At the one-shot HSE06 on r2SCAN+rVV10 orbitals and geometries level, a free-standing (101) film of 6 cation layers cut from tetragonal (P42/nmc) HfO2 (indexed on a 3.6 × 3.6 × 5.2 Å cell, bare, doped with 2 Al for Hf and 1 O vacancy per 45 Å² cell, dopants in the outermost cation layer) (remark: not checked against measurements; the doped film is only metastable) shows an energy to dissolve Al from α-alumina, with the displaced host cations forming monoclinic HfO2 of 0.345 eV per Al.
According to r2SCAN on r2SCAN+rVV10 geometries, a substrate-free ZrO2 film 6 cation layers thick, cut parallel to the (-111) plane of the monoclinic P21/c crystal (clean surfaces, 2 Al substituting for Zr and 1 O vacancy per 44 Å² cell, dopants in the central layers) (remark: not checked against measurements; the doped film is only metastable) has an energy to dissolve Al from α-alumina, with the displaced host cations forming monoclinic ZrO2 of 1.484 eV per Al and an absolute change on doping in the vacuum-level difference between the two faces of 0.05 eV.